Calculations on BaCrS2 [P4/nmm] with r²SCAN yield a near-Fermi-level density of states (DOS, window half-width ≈ 0.2 eV) of 0.157 states/eV per atom, a spin polarization near the Fermi level of 99.98 % and a maximum atom-resolved spin moment of 3.485 μB. With GGA-PBEsol, we obtain for the (001) surface of Fe4Pd4Ni [I4/mmm] (7.2 Å film) a near-Fermi-level density of states (DOS, window half-width ≈ 0.2 eV) of 1.030 states/eV per atom and a maximum atom-resolved spin moment of 3.014 μB. With MS0, we obtain for Ta5Nb4Ru [P4/mmm, No. 123] a near-Fermi-level density of states (DOS, window half-width ≈ 0.2 eV) of 1.038 states/eV per atom. Calculations on the (100) surface plane of BaAu2InBi [I-4m2, No. 119] (9.4-Å-thick slab) with HSE yield a near-Fermi-level density of states (DOS, window half-width ≈ 0.2 eV) of 0.378 states/eV per atom. With HSE, we obtain for the (11-20) surface plane of Ru2PtAg [R3m, No. 160] (4.1-Å-thick slab) a near-Fermi-level density of states (DOS, window half-width ≈ 0.2 eV) of 0.717 states/eV per atom. Calculations on a (110)-oriented slab of TaAuAg (t ≈ 8 Å, outermost Ag atoms replaced with Cd) with MS-PBEl yield a near-Fermi-level density of states (DOS, window half-width ≈ 0.2 eV) of 0.458 states/eV per atom. With r2SCAN+SOC, we obtain for the (100) surface plane of Nb2W2Mo3 [C2/m, No. 12] (9.9-Å-thick slab) a near-Fermi-level density of states (DOS, window half-width ≈ 0.2 eV) of 0.764 states/eV per atom. With v2-sregTM, we obtain for the (10-10) surface of δ-Pd2Al3 [P-3m1] (10.9 Å film) a near-Fermi-level density of states (DOS, window half-width ≈ 0.2 eV) of 0.385 states/eV per atom. Calculations on the (311) surface plane of Cu3Au-type NbIr3 (4.7-Å-thick slab) with HSE yield a near-Fermi-level density of states (DOS, window half-width ≈ 0.2 eV) of 0.473 states/eV per atom. With HSE, we obtain for the (11-20) surface plane of HfTiN [P3m1, No. 156] (15.5-Å-thick slab) a near-Fermi-level density of states (DOS, window half-width ≈ 0.2 eV) of 0.490 states/eV per atom. Calculations on the (110) surface plane of Mg5Pd4Sn [P4/mmm, No. 123] (4.4-Å-thick slab) with BEEF-vdW yield a near-Fermi-level density of states (DOS, window half-width ≈ 0.2 eV) of 0.362 states/eV per atom. Calculations on the (110) surface plane of CoNiZn2 [Fm-3m, No. 225] (4.0-Å-thick slab) with BEEF-vdW yield a near-Fermi-level density of states (DOS, window half-width ≈ 0.2 eV) of 1.111 states/eV per atom, a spin polarization near the Fermi level of -59.27 % and a maximum atom-resolved spin moment of 1.131 μB. Calculations on Ca3Ni2Ga4 [C2/m, No. 12] with HSE yield a near-Fermi-level density of states (DOS, window half-width ≈ 0.2 eV) of 0.410 states/eV per atom. With TM, we obtain for the (101) surface of Cr4Ga [I4/m] (7.9 Å film) a near-Fermi-level density of states (DOS, window half-width ≈ 0.2 eV) of 0.738 states/eV per atom. Calculations on the (110) surface plane of CaLaNiCu [Amm2, No. 38] (7.1-Å-thick slab) with r²SCAN yield a near-Fermi-level density of states (DOS, window half-width ≈ 0.2 eV) of 0.638 states/eV per atom. Calculations on a (110)-oriented slab of Au2AgZn (t ≈ 10 Å, outermost Ag atoms replaced with In) with HSE03 (remark: doubtful) yield a near-Fermi-level density of states (DOS, window half-width ≈ 0.2 eV) of 0.277 states/eV per atom. With HSE, we obtain for the (001) surface plane of Y5Ir2 [C2/c, No. 15] (7.1-Å-thick slab) a near-Fermi-level density of states (DOS, window half-width ≈ 0.2 eV) of 0.745 states/eV per atom. With LDA, we obtain for the (101) surface plane of Sn4SbAs2 [I-42m, No. 121] (15.7-Å-thick slab) a near-Fermi-level density of states (DOS, window half-width ≈ 0.2 eV) of 0.398 states/eV per atom. With v2-sregTM, we obtain for the (110) surface plane of ordered LaIn0.5Ga0.5 [Fm-3m, No. 225] (16.2-Å-thick slab) a near-Fermi-level density of states (DOS, window half-width ≈ 0.2 eV) of 0.717 states/eV per atom. Calculations on the (10-10) surface of ZrPd2Sb [P63/mmc] (3.8 Å film) with HSE yield a near-Fermi-level density of states (DOS, window half-width ≈ 0.2 eV) of 0.569 states/eV per atom. Calculations on the (100) surface of Pd2Au2Bi [P4/mbm] (10.8 Å film) with HSE yield a near-Fermi-level density of states (DOS, window half-width ≈ 0.2 eV) of 0.373 states/eV per atom. Calculations on the (10-10) surface plane of ScIrGa [P-62m, No. 189] (12.1-Å-thick slab) with r²SCAN yield a near-Fermi-level density of states (DOS, window half-width ≈ 0.2 eV) of 0.658 states/eV per atom. Calculations on the (001) surface plane of ZrNiSi [P4/nmm, No. 129] (6.3-Å-thick slab) with LDA yield a near-Fermi-level density of states (DOS, window half-width ≈ 0.2 eV) of 0.510 states/eV per atom. Calculations on Ba2NiZn [R3m, No. 160] with r2SCAN-L yield a near-Fermi-level density of states (DOS, window half-width ≈ 0.2 eV) of 0.856 states/eV per atom and a Fermi-surface average of vF of 2.854 10⁵ m/s.